With a collision-limit estimate on CCSD(T)//PBE0-D3(BJ), we obtain for the gas-phase reaction GaMe2(NEtMe) → GaMe2 + NEtMe (remark: not checked against measurements) a maximum possible log10 k∞ at 200 °C, k∞ in s⁻¹ of -18.5, a maximum possible log10 k∞ at 300 °C, k∞ in s⁻¹ of -11.9 and a maximum possible log10 k∞ at 400 °C, k∞ in s⁻¹ of -7.2. Calculations on the aqueous cleavage of the In-O bond of In(OH)2(H2O)-OSn(OH)3 (a cluster model of an oxide of In, Ga, Zn or Sn, such as IGZO or ITO) by HCl (microsolvated by 3 additional H2O, c(preassociated etchant) = 1 mol/L, entering ligand first adds to the metal center) with ωB97M-V/C-PCM//B3LYP-D4 (remark: this method missed its lab check; the change with temperature is unreliable; the metal has fewer neighbors than in many solids, so may react far more easily than its film; the metal may hold too few waters; ωB97M-V's barriers on metals are below measured ones; forms with a further bridge, which can be much lower, were left out) yield a base-10 logarithm of the per-bond Eyring rate in s⁻¹ at 80 °C and a pre-associated etchant concentration of 1 mol L⁻¹ of 3.3. Calculations on atomic Cl adsorbed on amorphous Si3N4 with 4.3 F and 4.3 NH per nm² (coverage 0.86 per nm²) with ωB97M-V//r²SCAN+rVV10 (remark: not checked against measurements; one small patch, and a learned potential made the glass; the surface is metastable, as it has a lower form; a bond of the surface opens) yield an adsorbate binding energy Eb (more negative = stronger binding) of -1.69 eV and an energy of adsorption from half an isolated Cl2 molecule of -0.44 eV. Calculations on a pair of neutral Rb and Nb atoms in vacuum (unrestricted formalism, lowest electronic state obtained) with scalar-relativistic r²SCAN yield a mean-square total spin ⟨S²⟩ at a distance of 2.2 Å of 12, a mean-square total spin ⟨S²⟩ at a distance of 2.4 Å of 12, a mean-square total spin ⟨S²⟩ at a distance of 2.6 Å of 12 and a mean-square total spin ⟨S²⟩ at a distance of 2.8 Å of 12. With PBEsol ΔSCF on r²SCAN+rVV10 geometries, we obtain for a Si atom (in SiH3; bonded to 3 H, and to 2 O of the surface) of reacted SiH3Cl (split into SiH3 (on Hf and O) and Cl (on Hf)) on hydroxylated (-111) surface of monoclinic HfO2 with 2.3 terminal and 2.3 bridging OH groups per nm² (0.76 nm⁻² coverage) (remark: not checked against measurements; other products may be lower) a ΔBE(Si 2p3/2) vs. Si bonded to 3 H and Cl in SiH3Cl(g) of -1.52 eV. With HSE06 ΔSCF on r²SCAN geometries, we obtain for a Ga atom (neighbours O at 1.79, 1.81, 1.87 and 2.11 Å; nearest metal Ga at 3.13 Å; 3.92 Å from the defect) at an O vacancy (charge +2; the missing O was bonded to 3 Ga; nearest metals Ga at 1.9 Å, Ga at 1.9 Å, Ga at 2.4 Å, Zn at 2.7 Å and Zn at 3.1 Å) in non-crystalline In–Ga–Zn oxide with [In]:[Ga]:[Zn] = 1:3:2 (remark: not checked against measurements; a learned potential made the glass; without the cell's charged background, about 0.2 eV higher per unit of positive charge) a core-electron binding energy shift ΔCEBE of Ga 2p from the Ga mean in the defect-free film of 0.76 eV. With PBE0-D3(BJ)//ωB97X-D3(BJ), we obtain for the gas-phase ion-pair formation e⁻ + BH(OEt) → BH⁻ + OEt⁺ (rearranged) + e⁻ (remark: not checked against measurements) a 0 K thermochemical limit for the reaction of 11.27 eV. With r²SCAN+rVV10//rev-vdW-DF2, we obtain for the reaction Ta(cyclo[CCHCHCHCH])(CO)4* → Ta(CO)4* + cyclo[CCHCHCHCH]* on Si-terminated TaSi2(10-12) (remark: the same calculation in rev-vdW-DF2 missed its lab check; the surface itself rearranges; the barrier may be far too high, as the path may not begin at the reactant's lowest pose) an energy barrier for the surface reaction from the adsorbed initial state of 1.06 eV. With LAK on r²SCAN geometries, we obtain for an In atom (neighbours O at 2.04, 2.12, 2.20 and 2.27 Å; nearest metal Zn at 2.99 Å; 2.3 Å from the defect) with the most spin in its sphere at an O vacancy (charge +1; the missing O was bonded to 1 In and 2 Zn; nearest metals Zn at 2.0 Å, Zn at 2.3 Å, In at 2.3 Å, Ga at 3.3 Å and Ga at 3.5 Å) in non-crystalline In–Ga–Zn oxide with [In]:[Ga]:[Zn] = 1:1:2 (remark: a learned potential made the glass; it may ionize in a larger cell; this form is never the stable one in HSE06) a l = 0 component of the spin population in the atom's PAW augmentation sphere of 0.076 electrons, a p-orbital spin population in the atom's PAW sphere of 0.036 electrons and a net spin of d character in the atom's projector augmented-wave sphere of 0.004 electrons. With r²SCAN+rVV10, we obtain for a single Pd adatom on α-cristobalite SiO2(101) with 4.9 single silanols per nm² (unreacted on the surface) (remark: this method missed its lab check) a binding energy relative to the free atom (positive = bound) of 1.46 eV. With DFT (r2SCAN), we obtain for an O atom (bonded to 1 Ga and 3 Zn at 1.90 to 2.06 Å) in a-InGaZnO4 (cooling rate 270 K/ps) (quenched sample no. 3, free of defects) (remark: such values missed their lab check; a learned potential made the glass) a ¹⁷O C_Q of 2.32 MHz and an electric field gradient asymmetry parameter of 0.61. Calculations on an O vacancy near the interface of amorphous SiO2 on amorphous InGaZnO4 (model 2) (4.2 Å into the amorphous InGaZnO4 from interface 1, at a site bonded to 3 Ga) with TASK (remark: one site in one model; shallow levels aren't counted; includes a wider rearrangement of the stack; a lower structure may be missing) yield a stable charge state at the a-InGaZnO4 VBM of 2 e and a q at EF = E_CBM of amorphous InGaZnO4 of 0.00 e. Calculations on CH3CCC(CH3)O adsorbed on Ru/Si-terminated CsCl-type RuSi(110) with rev-vdW-DF2 (remark: this method missed its lab check on binding energies) yield a ΔG_ads (harmonic approximation, 200 °C, 10 Pa) of -0.99 eV, a ΔG_ads (harmonic approximation, 300 °C, 10 Pa) of -0.66 eV and a ΔG_ads (harmonic approximation, 400 °C, 10 Pa) of -0.34 eV. Calculations on the sublimation Rh2(C11H19N2)4(s) → Rh2(C11H19N2)4(g) (C11H19N2 has SMILES CC(C)(C)c1cc(C(C)(C)C)[n-]n1) (molecular solid, space group: C2/c, formula units per primitive cell: 2) with r²SCAN-D4//rev-vdW-DF2 (remark: the same calculation in rev-vdW-DF2 missed its lab check on differences between like compounds) yield a sublimation energy excluding zero-point and thermal contributions of 156.5 kJ/mol, a heat of sublimation at 298 K of 154.0 kJ/mol and a D4 dispersion correction to the static sublimation energy of 124.6 kJ/mol. With HSE06 ΔSCF on r²SCAN geometries, we obtain for an In atom (with a share of the trapped electrons; neighbours O at 2.08, 2.11 and 2.27 Å; nearest metal Ga at 2.65 Å; 1.47 Å from the defect) at an O vacancy holding one H (charge -1; as H on metal; the missing O was bonded to 1 In and 2 Ga; nearest metals In at 1.5 Å, Ga at 1.7 Å, Ga at 2.7 Å, Ga at 3.5 Å and In at 3.7 Å) in amorphous In-Ga oxide (In:Ga = 1:1) (remark: not checked against measurements; a learned potential made the glass; metals trap two of the electrons, and in HSE06 such forms are almost never as stable as charge +1; without the cell's charged background, about 0.2 eV higher per unit of positive charge) a core-electron binding energy shift ΔCEBE of In 3d from the In mean in the defect-free film of -0.33 eV. Calculations on beryllium at an interstitial site (Be_{i}) in GaN (global-minimum configuration found for each charge state) with hybrid DFT (HSE06) (remark: not checked against measurements) yield a ΔEf (q = +2, EF = E_VBM) at a hydrostatic volume change ΔV/V0 = -1.5% of 130 meV, a ΔEf (q = +2, EF = E_VBM) at a hydrostatic volume change ΔV/V0 = +1.5% of -128 meV, a formation energy at -2% (001) biaxial strain relative to the unstrained crystal, charge state +2, Fermi level at the valence band maximum of 272 meV, a formation energy at +2% (001) biaxial strain relative to the unstrained crystal, charge state +2, Fermi level at the valence band maximum of 6 meV, a formation energy change ΔE_form at the VBM for defect charge +2 (uniaxial stress ∥ [100], -1% strain) of 120 meV and a formation energy change ΔE_form at the VBM for defect charge +2 (uniaxial stress ∥ [100], +1% strain) of 28 meV. With PBEsol ΔSCF on r²SCAN geometries, we obtain for a complex of an oxygen self-interstitial and a germanium dopant on an aluminum site (O_{i}–Ge_{Al}) in sapphire (Al2O3) (charge -1, atom: O with 3 Al at 1.87 to 2.13 Å, 1 Ge at 1.88 Å and 4 O at 2.15 to 2.42 Å, part of the defect) (remark: such values missed their lab check) an O 1s binding energy shift with respect to the pristine bulk of -1.41 eV. Calculations on an ordered monolayer of the thiol C6HF5S (R-SH → RS* + ½ H2, R = pentafluorophenyl) on clean copper (111) surface (3.64 molecules/nm², 2 per cell) with rev-vdW-DF2 (remark: not checked against measurements) yield a substrate workfunction (WF) before SAM deposition of 5.08 eV. Calculations on the gas-phase ion-pair formation e⁻ + LaCl3(OMe2) → LaCl2(OMe2)⁺ + Cl⁻ + e⁻ with r²SCAN-D4//ωB97X-D3(BJ) (remark: not checked against measurements) yield a 0 K thermochemical limit for the reaction of 7.00 eV. Calculations on the reaction Hf(NCO)4(g) → Hf(NCO)3(g) + NCO(g) with r²SCAN-D4//ωB97X-D3(BJ) (remark: not checked against measurements) yield a BDE at 0 K of 5.45 eV. With rev-vdW-DF2, we obtain for a parallel H-MoTe2 homobilayer along the lateral displacement pathway from AbA BcB to AbA CaC (under +4% biaxial strain, stacking listed bottom to top, anions in uppercase) (remark: not checked against measurements) a lattice const. (fixed to the 1L value at this strain) of 3.664 Å, a shift in the vacuum electrostatic potential step, Δ(V_above − V_below) of 153.8 mV, a switchable 2D polarisation (half the magnitude of the change in vertical dipole per unit area) of 0.681 pC/m, a 2D elastic stiffness constant C11 of the monolayer of 65.5 N/m and a 2D elastic stiffness constant C12 of the monolayer of 16.2 N/m. Calculations on the second intermediate formed during Si–N scission of the Si3N4 model cluster Si(NHSiH3)(NH2)2-NHSiH3 by OH⁻ in water (3 further explicit waters, etchant at 1 mol/L, associative path; at this point: adduct) with B3LYP-D4/C-PCM yield a Si–N(leaving group) distance of 2.165 Å, a Si–O distance to the incoming group of 1.740 Å and a bond angle between the newly attached and departing groups of 177 degrees. With TASK on r²SCAN+rVV10 geometries, we obtain for a shorted capacitor of tetragonal (P4mm) PbTiO3 (001) between RuO2-ended SrRuO3(001) electrodes (13 cation planes thick, ending in PbO, cubic perovskite SrRuO3 strained to fit the film, abrupt single-domain model) (remark: the same calculation in HSE06 missed its lab check; a band edge is near the Fermi level in r2SCAN+rVV10, so carriers may spill into the film) an EC − EF at the interface that the polarisation points away from of 1.48 eV, an electron SBH at the interface on the head side of the polarization vector of 0.28 eV, a p-type Schottky barrier with polarisation pointing away from the interface of 0.99 eV and a hole barrier Φh at the interface with positive bound polarization charge of 2.19 eV. With ωB97M-V/C-PCM//B3LYP-D4, we obtain for the aqueous cleavage of the Si-N bond of Si(NHSiH3)F2-NHSiH3 (a cluster model of silicon nitride) by OH⁻ (3 further explicit waters, etchant at 1 mol/L, associative path) (remark: this method missed its lab check) a Gibbs free energy of the reactant complex relative to the separated reactants at 25 °C of 27.7 kJ/mol, a Gibbs energy of activation for TS1 measured from the separated reactants (Si-O formation and H transfer, 25 °C) of 35.7 kJ/mol, a ΔG(INT1, adduct) at 25 °C relative to separated reactants of -52.6 kJ/mol, a free energy of the hydrogen-transfer transition state TS2 with respect to the isolated reactants at 25 °C of 1.6 kJ/mol, a Gibbs free energy of the second intermediate (adduct) relative to the separated reactants at 25 °C of -2.0 kJ/mol and a ΔGPC relative to isolated reactants (T = 25 °C) of -74.9 kJ/mol.